First-principles data

Y2Pd3RhGe4 in P-4m2, neutral Pd-on-Ge antisite (site 2 of 3), 40-atom cell; r2SCAN; density of states within about 0.4 eV of the Fermi level 0.478 states/eV per atom
Ti3Ir2Zn3 intermetallic in P-62m, neutral Zn-on-Ti antisite defect (Zn(Ti)), 24-atom supercell; PBEsol; density of states within about 0.4 eV of the Fermi level 0.615 states/eV per atom
La2ScAg intermetallic in P4mm; HSE06; density of states within about 0.4 eV of the Fermi level 1.112 states/eV per atom
zirconium gold boride (Zr2AuB2) in Cmmm, substitutional Sc impurity at the Zr site (Sc(Zr)), 1/12 substitution; HISS; density of states within about 0.4 eV of the Fermi level 0.354 states/eV per atom